{"compound": "α-cristobalite SiO2(101) slab with 4.9 single Si–OH groups per square nanometer of surface", "system": "reaction Mg-O-H* + SiH3(NiPr2) → Mg-O-SiH3* + HNiPr2 (next cycle's ligand exchange; following O-H* + MgCp2 → O-Mg(C5H5)* + CpH and then O-Mg(C5H5)* + H2O → O-Mg(OH)* + CpH; the grafted Mg is bonded to two O and one OH of the surface), slab area 1.63 nm² per cell", "method": "rev-vdW-DF2//r2SCAN+rVV10", "remark": "r2SCAN+rVV10 missed its lab check on barriers; a higher saddle may lie on the way; the reference surface relaxed to a lower form; the starting fragment isn't quite the equation's; the surface rearranged as it relaxed", "E_act (adsorbed reactants → TS) [eV]": 0.52, "E_TS relative to the separated reactants [eV]": -0.54, "barrier for the reverse step from an intermediate [eV]": 0.19}